First-principles data

DFT-HSE06 predicts that neutral He in an interstitial position (He$_{\mathrm{i}}$) in Mg$_{4}$Zn$_{3}$ (P6/mmm, #191) (in the zinc-rich limit, using a cell of 42 atoms) (remark: doubtful: it includes the strain energy of another functional's geometry) has an E$_{f}$ of 1.87 eV.
DFT-r2SCAN predicts that a neutral vacant Pt site (VPt) (5-fold site) in LuPt$_{2}$Si$_{2}$ (P4/nmm, #129) (30-atom cell, chemical potentials of the pure elements) has an E$_{f}$ of 3.16 eV.
DFT-HSE06 gives neutral antisite Ga on the Ir sublattice (GaIr) (9-fold site) in Y$_{4}$Ir$_{4}$Ga (C2/m, #12) (27-atom cell, chemical potentials of the pure elements) (remark: doubtful: it includes the strain energy of another functional's geometry) an E$_{f}$ of 0.35 eV.
DFT-r2SCAN predicts that a neutral vacant In site (VIn) (next to 6 In, 1 Ni and 7 Rh) in Rh$_{5}$NiIn$_{6}$ (P2/m, #10) (24-atom cell, chemical potentials of the pure elements) has an E$_{f}$ of 2.02 eV.
DFT-r2SCAN gives a neutral Si-on-Ge antisite in Sc3Ni4Ge2Si2 (Immm) (33-atom cell, from the pure elements) an E$_{f}$ of -0.03 eV.
DFT-HSE06 predicts that a neutral vacant Sb site (VSb) (next to 1 Al, 1 Ga and 2 In) in In$_{3}$GaAl$_{2}$Sb$_{6}$ (P2, #3) (24-atom cell, chemical potentials of the pure elements) (remark: doubtful: it includes the strain energy of another functional's geometry) has an E$_{f}$ of 2.85 eV.
vdW-DF-cx predicts that a neutral vacant La site (VLa) in La$_{2}$RuZn$_{3}$ (R$\bar{3}$m, #166) (24-atom cell, chemical potentials of the pure elements) (remark: doubtful: it includes the strain energy of another functional's geometry) has an E$_{f}$ of 1.80 eV.
DFT-r2SCAN gives a neutral vacant In site (VIn) in ordered In$_{0.5}$Ga$_{0.5}$F$_{3}$ (P$\bar{3}$1c, #163) (48-atom cell, chemical potentials of the pure elements) an E$_{f}$ of 14.42 eV.
r2SCAN+SOC gives a neutral vacant Hf site (VHf) in HfTa$_{3}$C$_{4}$ (I4/mmm, #139) (32-atom cell, chemical potentials of the pure elements) (remark: doubtful: it includes the strain energy of another functional's geometry) an E$_{f}$ of 5.25 eV.
DFT-HSE06 predicts that a neutral vacant Al site (VAl) in Ag$_{3}$GaAl$_{2}$ (Pmmn, #59) (24-atom cell, chemical potentials of the pure elements) (remark: doubtful: it includes the strain energy of another functional's geometry) has an E$_{f}$ of 0.63 eV.
DFT-HSE06 predicts that a neutral vacant Ag site (VAg) (site 1 of 5) in PtAg$_{15}$ (P$\bar{6}$m2, #187) (in the silver-rich limit, using a cell of 32 atoms) (remark: doubtful: it includes the strain energy of another functional's geometry) has an E$_{f}$ of 0.59 eV.
DFT-r2SCAN gives a neutral vacant Ge site (VGe) (site 7 of 7) in Sn$_{2}$Si$_{5}$Ge$_{7}$ (P1, #1) (28-atom cell, chemical potentials of the pure elements) an E$_{f}$ of 2.37 eV.
DFT-PBEsol gives a neutral vacant Y site (VY) in YAuO$_{2}$ (P6$_{3}$/mmc, #194) (32-atom cell, chemical potentials of the pure elements) an E$_{f}$ of 11.92 eV.
DFT-r2SCAN gives a neutral vacant Al site (VAl) in LaAl$_{2}$Si$_{2}$ (I4/mmm, #139) (45-atom cell, chemical potentials of the pure elements) (remark: doubtful) an E$_{f}$ of -0.14 eV.
DFT-PBEsol gives a neutral vacant C site (VC) (site 1 of 2) in Ge$_{3}$C$_{2}$ (I$\bar{4}$m2, #119) (in the germanium-rich limit, using a cell of 50 atoms) an E$_{f}$ of 2.42 eV.
PET-OMat-S (machine-learned potential) predicts that neutral B in an interstitial position (B$_{\mathrm{i}}$) in Ti$_{3}$Rh$_{2}$In$_{3}$ (P$\bar{6}$2m, #189) (24-atom cell, chemical potentials of the pure elements) has an E$_{f}$ of 0.78 eV.